Computed values

DFT-r2SCAN gives V<sub>2</sub>Sn(1 1 0) surface (I4/mmm, #139) (11.4 Å film) a mean density of states in a window of roughly ±0.2 eV centred on E<sub>F</sub> of 1.118 states/eV per atom.

SG4 gives γ-TeO<sub>2</sub>(1 0 0) surface (6.4 Å film) a CBM depth below vacuum of 3.71 eV.

DFT-HSE06 predicts that ordered Hf<sub>0.5</sub>Zr<sub>0.5</sub>Ga (I-4m2, #119) has a mean density of states in a window of roughly ±0.2 eV centred on E<sub>F</sub> of 0.368 states/eV per atom.

N12 predicts that the (11-20) surface of CoWP2 (P63/mmc) (8.2 Å film) has a surface formation energy of 2.69 J/m².

MS1 predicts that In<sub>2</sub>SiS (P-4m2, #115) has a volume of 27.6 A^3/atom.

DFT-PBEsol predicts that Li<sub>2</sub>AgAsS<sub>4</sub> (I-42m, #121) has an effective mass of electrons of 0.49 m₀.

PET-OMat-S (machine-learned potential) gives HfIrCoAl(1 1 0) surface (F-43m, #216) (8.7 Å film) a surface formation energy of 1.83 J/m².

PBEsol+DMFT gives FeCo<sub>2</sub>Pd<sub>3</sub> (Cm, #8) a maximum long-time d-shell magnetic moment in the paramagnetic phase of 2.545 μ_B and an instantaneous d-shell moment (maximum over sites) of 2.793 μ_B.

DFT-PBEsol gives ZnTiF<sub>6</sub> (R-3, #148) a volume of 13.7 A^3/atom.

DFT (LDA) predicts that a neutral Sb-on-Ga antisite in Ga2AlPSb2 (I-4m2) (30-atom cell, from the pure elements) (remark: doubtful: it includes the strain energy of another functional's geometry) has a formation enthalpy of 1.32 eV.

DFT-r2SCAN gives a Sb dopant on a Te site (site 5 of 6) in Mg<sub>3</sub>CdZn<sub>2</sub>Te<sub>6</sub> (P1, #1) (1 in 24) a net spin magnetisation per cell of 1 μ_B and a largest on-site spin moment of 0.286 μ_B.

DFT-r2SCAN gives ordered PdIn<sub>0.5</sub>Al<sub>0.5</sub>(1 1 0) surface (P4/mmm, #123) (8.6 Å film) a mean density of states in a window of roughly ±0.2 eV centred on E<sub>F</sub> of 0.346 states/eV per atom.

DFT-PBEsol gives Nb<sub>2</sub>Ru<sub>3</sub>In (P4/mmm, #123) a volume of 15.7 A^3/atom.

DFT-r2SCAN predicts that a neutral O vacancy (next to 1 Ga and 1 Si) in CuGaSiO4 (I212121) (28-atom cell) has a mean outward relaxation of the nearest neighbours around the defect of -0.140 Å and a displacement d<sub>max</sub> of the most displaced host atom of 0.912 Å.

TM predicts that the (11-20) surface of PtAuAg2 (R-3m) (7.0 Å film) (remark: doubtful) has a mean density of states in a window of roughly ±0.2 eV centred on E<sub>F</sub> of 0.371 states/eV per atom.

DFT-r2SCAN gives VNbO<sub>4</sub> (Pbcn, #60) a mean density of states in a window of roughly ±0.4 eV centred on E<sub>F</sub> of 0.218 states/eV per atom, a spin polarisation of the electronic states near the Fermi level of 98.87 % and a largest on-site spin moment of 1.523 μ_B.